## SiCN2 [Pmn21], +2% biaxial strain in the (001) plane
DFT-PBEsol results
strain energy per atom: 10.11 meV/atom
direction-averaged in-plane stress σ_ip (positive for tension): 8.821 GPa

## AlAgBa [P4/nmm, tetragonal]
DFT-HSE06 results
calculated E_gap: 0.00 eV

## In2PdY3 [P-3m1, trigonal]
HSE12s results
lowest q = 0 optical phonon frequency ν_opt (minus sign if imaginary): -52.46 cm⁻¹

## HgRb2SiSe4 [I-42m, tetragonal]
r²SCAN+SOC results
remark: doubtful
hole effective mass (harmonic mean over directions): 1.373 m_e

## Au2Ni4MnMgN2 [I4/mmm, tetragonal]
optPBE-vdW results
remark: not the ground state
calculated E_gap: 0.00 eV

## W4Zn3CdO16 [P2, monoclinic], +2% biaxial strain in the (100) plane
DFT-PBEsol results
remark: without LO-TO splitting
highest phonon wavenumber at q = 0 (without LO–TO splitting): 874 cm⁻¹

## AuPt5 [P4/mmm, tetragonal], -2.4% biaxial strain in the (001) plane
DFT-r2SCAN results
length of lattice vector a: 2.726 Å
c-axis lattice parameter: 12.47 Å
mass density: 21.01 g/cc
mean NN distance: 2.726 Å
minimum first-shell distance around Pt: 2.726 Å
maximum distance from Pt to its first-shell neighbors: 2.907 Å

## Cd2CuAs2O8 [P-1, triclinic]
MACE-MPA-0 (machine-learned potential) results
remark: without LO-TO splitting
highest phonon wavenumber at q = 0 (without LO–TO splitting): 802 cm⁻¹

## Ca4Sn6AlZn [P1]
DFT-r2SCAN results
bulk elastic modulus: 46 GPa

## Pt3HfS8 [P-3m1, trigonal], +3% biaxial strain in the (0001) plane
HSE06+D3(BJ) results
lowest q = 0 optical phonon frequency ν_opt (minus sign if imaginary): 29.03 cm⁻¹

## PbGe12Si3 [P3m1, trigonal]
PET-OMAD-S (machine-learned potential) results
remark: without LO-TO splitting
highest phonon wavenumber at q = 0 (without LO–TO splitting): 382 cm⁻¹

## SnGe5SiC [Pm, monoclinic]
optB88-vdW results
electronic DOS in a window of about ±0.4 eV centered on the Fermi energy: 0.098 states/eV per atom

## In4N3As [P3m1], -3.6% uniaxial strain along [0001]
PET-OMat-S (machine-learned potential) results
strain energy per atom: 9.046 meV/atom
uniaxial tensile stress (negative in compression): -4.181 GPa

## hexagonal-diamond Ge [P63/mmc], -1.2% biaxial strain in the (11-20) plane
SevenNet-l3i5 (machine-learned potential) results
lowest q = 0 optical phonon frequency ν_opt (minus sign if imaginary): 64.11 cm⁻¹

## Sn2In4TeS [I-4, tetragonal]
DFT-r2SCAN results
remark: without LO-TO splitting
highest phonon wavenumber at q = 0 (without LO–TO splitting): 211 cm⁻¹

## NiAs-type MgTe [P63/mmc], +0.5% biaxial strain in the (0001) plane
DFT-r2SCAN results
ε(0): 18.8
expt.: unstrained MgTe (β, wurtzite, P63mc): static permittivity 6.1

## FeCo [R-3m, rhombohedral]
DFT-HSE06 results
electronic DOS in a window of about ±0.4 eV centered on the Fermi energy: 0.140 states/eV per atom
spin polarisation of the electronic states near the Fermi level: 64.69 %
frequency of the highest optical mode at Γ in the computed cell: 275.4 cm⁻¹
highest spin magnetic moment among all atomic sites: 3.337 μB
expt.: Fe0.5Co0.5 (B2, Pm-3m): ordered moment 3 μB (for Fe, ordered alloy, approximate value, polarised neutron diffraction)

## TiZn2Sb [P4/mmm]
DFT-PBEsol results
lowest q = 0 optical phonon frequency ν_opt (minus sign if imaginary): 96.05 cm⁻¹

## ZnLiRbO2 [P3m1, trigonal]
DFT-PBEsol results
ε(0): 10.5

## Rb2Cs2OAt2 [I4/mmm, tetragonal]
r²SCAN+D3(BJ) results
remark: doubtful
hole effective mass (harmonic mean over directions): 1.576 m_e

## Zn2PdY3 [P4/mmm, tetragonal]
PET-OMat-S (machine-learned potential) results
bulk elastic modulus: 66 GPa

## ZnSr2BaSi2O8 [P-3m1, trigonal], -2.25% biaxial strain in the (11-20) plane, other dimensions held
DFT-PBEsol results
lowest q = 0 optical phonon frequency ν_opt (minus sign if imaginary): -26.99 cm⁻¹
⟨ε_∞⟩: 3.595
directionally averaged long-wavelength refractive index: 1.896

## Ge4Sn2SeTe5 [P3m1, trigonal]
DFT-r2SCAN results
hole effective mass (harmonic mean over directions): 0.497 m_e

## Zn3Cu2O5 [R3m, rhombohedral]
DFT-PBEsol results
lowest q = 0 optical phonon frequency ν_opt (minus sign if imaginary): 46.30 cm⁻¹